First-principles data

* Mo3Se5S, free-standing 2D crystal: AM05 (remark: doubtful: it includes the strain energy of another functional's geometry) E_mix (reference: MoSe2 and MoS2 sheets of the same type) 0.062 meV atom⁻¹